Simulation summary

| Crystal | Symmetry | Case | Functional | Remark | Result |
|---|---|---|---|---|---|
| Mg5Bi (10-10) surface | R32, no. 155 | t_film = 9.6 Å | GGA-PBEsol | - | surface energy per unit area 0.65 J/m^2 |
| PdPtSb2 (10-10) surface | P-3m1, no. 164 | t_film = 14.3 Å | rev-vdW-DF2 | - | E_vac − E_F 4.65 eV |
| ordered PbS0.875Se0.125 | Cmmm, no. 65 | neutral antisite lead on the sulfur sublattice (site 1 of 3), simulation box of 32 atoms | LDA | - | net magnetic moment of the simulation cell (spin only) 0.002 μB; highest spin moment of any atom 0.000 μB |
| β-dibarium titanate | - | barium-site lutetium (8-fold site), 1/8 substitution | SOGGA | - | net magnetic moment of the simulation cell (spin only) 0.996 μB; highest spin moment of any atom 0.433 μB |
| Hf6C3N2O (100) surface | C2/m, no. 12 | t_film = 20.5 Å | GGA-PBEsol | - | surface energy per unit area 2.12 J/m^2 |
| gallium monosulfide (GaS) | R-3m, no. 166 | gallium-site titanium, 1/14 substitution | PET-OMat-S+D3(BJ) (machine-learned potential) | - | substitution energy 0.29 eV |
| MgCdSeTe (11-20) surface | R3m, no. 160 | t_film = 11.0 Å | HSE | - | mean nearest-neighbour (NN) spacing 2.630 Å; separation of the film's two opposite outermost atomic planes 9.662 Å; minimum distance between any two atoms 2.520 Å |
| TiSi2-type titanium digermanide (110) surface | - | t_film = 6.5 Å | r²SCAN | - | E_vac − E_F 4.62 eV |
| AgCu8 | R-3 | - | r²SCAN | - | atomic volume 12.1 A^3/atom |
| ordered Ta0.75Nb0.25Zn | I4mm, no. 107 | - | mBEEF | - | atomic volume 16.4 A^3/atom |
| spodumene (LiAlSi2O6) | - | (001) facet, t_film = 4.9 Å | HSE | - | calculated electronic band gap 4.51 eV |
| BaFeRhAs2 | I-4m2 | - | GGA-PBEsol | without LO-TO splitting | ω_max(Γ) 291 1/cm |
| Nb2Ru (001) surface | I4/mmm, no. 139 | t_film = 4.8 Å | HSE | - | calculated electronic band gap 0.00 eV |
| AgSbGa2S5 | P3m1, no. 156 | - | PET-OMat-S+D3(BJ) (machine-learned potential) | - | E_f -0.47 eV atom⁻¹ |
| Bi3ScO6 | R-3, no. 148 | - | OFR2 | - | photon energy at which the absorption coefficient reaches 10 μm⁻¹ 3.032 eV; optical reflectance for 589 nm light 21.93 %; refractive index n (λ = 589 nm) 2.762; extinction coefficient at 589 nm 0.000; refractive index n (λ = 193 nm) 2.054; extinction coefficient at 193 nm 1.773 |
| Au4Cu2ZrPbTe8 | Amm2 | - | r2SCAN+rVV10 | - | E_f -0.12 eV atom⁻¹ |
| NaLi2LaP2 (11-20) surface | P-3m1, no. 164 | t_film = 10.7 Å | LDA (VWN) | - | calculated electronic band gap 0.98 eV |
| PbI2 | P3m1 | sheet, 3 layers | r2SCAN+rVV10 | - | mean nearest-neighbour (NN) spacing 3.237 Å; vertical height h between the lowest and highest atoms 17.89 Å; average spacing between adjacent layers 7.060 Å |
| Ba3Pt7Ga2 | C2/m | Au substituting for Pt (6-fold site), 1 in 21 | rev-vdW-DF2 | doubtful: it includes the strain energy of another functional's geometry | substitution energy 0.13 eV |
| SrAu2Sn2 | P4/nmm, no. 129 | - | GGA-PBEsol | doubtful | N(E) within ~0.2 eV of E_F 0.431 states/eV per atom |
| Zr4NbCN4 | R3m, no. 160 | neutral nitrogen vacancy (site 1 of 4), simulation box of 30 atoms | GGA-PBEsol | doubtful: it relaxed to a cell whose proportions differ from the given one's by over 8% | N(E) within ~0.4 eV of E_F 0.343 states/eV per atom |
| Ag5Al3 (11-20) surface | R3m, no. 160 | t_film = 7.3 Å | HISS | - | N(E) within ~0.2 eV of E_F 0.264 states/eV per atom |
| BaAu2 (110) surface | I4_1/amd, no. 141 | t_film = 4.7 Å | PET-OMat-S (machine-learned potential) | - | surface energy per unit area 0.42 J/m^2 |
| vesignieite (BaH2Cu3V2O10) | C2/m, no. 12 | - | HSE | not the ground state; doubtful | calculated widest DOS gap near the Fermi level E_F 3.167 eV |